Simulation summary

Within DFT-LDA, Al,V-codoped polar orthorhombic HfO₂ (Pca2₁) with 6.25% Al and 6.25% V on the cation sites (σ = 0, Hf₂₈Al₂V₂O₆₄ SQS (one configuration), lowest path found for P reversal of 32 f.u., no constraint on the path) (remark: not checked against measurements; the path passes a structure below both polar states) is found to have a switching barrier of 21.3 meV per formula unit.
Within r2SCAN on HSE06 geometries, Ag on Al's site in alpha-Al2O3 in R-3c (charge -1, spin 1/2, about C1 symmetry) is found to have a net spin on all the Ag atoms of 0.49 electrons, a net spin on all the Al atoms of 0.00 electrons and a net spin on all the O atoms of 0.51 electrons.
Within PBE0-D3(BJ)/SMD//B3LYP-D4, the oxidative reaction of H₂O₂ with the Si–H bond of the silicon model cluster Si(SiH₃)₃–H in aqueous medium (no further explicit waters, etchant at 1 mol/L, one-step oxidation) (remark: this method missed its lab check; the change with temperature is unreliable; a closed shell was kept, though an open one is lower; B3LYP-D4 and ωB97M-V disagree, so the saddle may be misplaced) is found to have a log10 of the Eyring rate per bond in s⁻¹ (80 °C, 1 mol/L of etchant) of -9.1.
Within HISS, a Si vacancy with added 4 H near the interface of Si₄O₅N₂ on Si(001) (distance from interface 1 into the Si: 1.0 Å) (remark: one site in one model; one charge is only metastable; the defect moves or rebonds away from this site; the same calculation in HSE06 missed its lab check) is found to have a transition level above valence band of Si (+1/0) of -0.76 eV.
A Cr(Ga) center in gallium monophosphide (charge 0, spin 3/2, about C3v symmetry, nucleus: P with 4 Ga at 2.36 to 2.37 Å, 5.93 Å from the atom with the most spin, mean of 6 alike) was studied in HSE06 hybrid DFT (remark: the isotropic part lacks core polarization), where its isotropic ³¹P hyperfine coupling a equals -2.74 MHz and its axial ³¹P hyperfine coupling b (A∥ = a + 2b) equals -1.51 MHz.
Interstitial Cl in Mo2C in Pbcn (most stable site, Cl next to 6 Mo and 3 C, host C displaced off the lattice sites, Cl taken from Cl2 gas) was studied in RPBE on rescaled r2SCAN geometries (remark: not checked against measurements; the lowest interstitial has a host atom off its site, which may take a high barrier to reach; in the undisturbed crystal it would dissolve less, bind to vacancies more strongly and perhaps move faster), where its solution energy (without zero-point energy) equals 5.34 eV and its solution energy (with zero-point energy from r2SCAN) equals 5.39 eV.
Within LC-ωPBE-D3(BJ)/SMD//B3LYP-D4, the aqueous cleavage of the Si-Si bond of Si(SiH3)(OH)2-SiH3 (a cluster model of silicon) by OH⁻ (no further explicit waters, etchant at 1 mol/L, associative path) (remark: this method missed its lab check; with so few waters the separated reactants lie too high, so the etchant seems too reactive) is found to have a Gibbs energy of the reactant complex relative to the separated reactants (25 °C) of -52.0 kJ/mol, a Gibbs energy of the first transition state relative to the separated reactants (Si-O forms, 25 °C) of 4.0 kJ/mol, a Gibbs energy of the first intermediate relative to the separated reactants (adduct, 25 °C) of -34.1 kJ/mol, a Gibbs energy of the second transition state relative to the separated reactants (Si-Si breaks, 25 °C) of -28.0 kJ/mol, a Gibbs energy of the second intermediate relative to the separated reactants (with the bond broken and a new group on the center, 25 °C) of -58.2 kJ/mol and a Gibbs energy of the third transition state relative to the separated reactants (H transfer, 25 °C) of -55.4 kJ/mol.
An In atom (bonded to 6 O; 3.43 Å from the defect) at interstitial H (charge +1; as a hydroxyl; nearest metals Ga at 2.5 Å, In at 2.6 Å, In at 2.9 Å, Ga at 3.1 Å and Ga at 3.2 Å) in amorphous In-Ga mixed oxide with a molar In-to-Ga ratio of 1:1 was studied in LAK on r2SCAN geometries (remark: such values missed their lab check, which had only other elements; a learned potential made the glass), where its quadrupole coupling C_Q of ¹¹⁵In equals 205 MHz.
An isolated [2-1-10] nanowire with a diameter of 1.52 nm, made of cobalt metal in P6₃/mmc (43 atoms/cell) was studied in DFT (PBEsol), where its share of the bulk's bonds lost in the ideal cut (bonds of up to 2.92 Å) equals 14 % and its share of undercoordinated atoms in the ideal cut equals 47 %.
A surface Cu atom (bonded to 9 Cu, and to Al of the adsorbate; 0.1 Å below the adsorbate-free surface's top heavy atom) beside intact adsorbed AlMeCl2 on clean Cu(111) surface (adsorbed at a surface density of 1.14 × 10¹⁴ per cm²) was studied in PBEsol ΔSCF on r2SCAN+rVV10 geometries (remark: its lab check passed, but had no case like this), where its core-level Cu 2p3/2 binding energy (from the Fermi level, calibrated to one measured line) equals 932.94 eV and its core-level Cu 2p3/2 binding-energy shift (relative to the substrate's own line) equals 0.13 eV.
Within DD-PBE0 on HSE06 geometries, the Mn(Ga)-S(N) complex in gallium mononitride (charge +1, spin 2, about Cs symmetry, nucleus: Ga with 4 N at 1.93 to 1.96 Å, 2.95 Å from the atom with the most spin) is found to have a quadrupole coupling eQVzz/h of ⁶⁹Ga of -7.27 MHz and a net spin on the atom (in its Voronoi cell) of 0.007 electrons.
the gas-phase dissociative electron attachment e⁻ + Si(tBu)F3 → Si(tBu)F2⁻ + F was studied in CCSD(T)//ωB97X-D3(BJ) (remark: not checked against measurements), where its thermochemical threshold energy at 0 K equals 5.30 eV.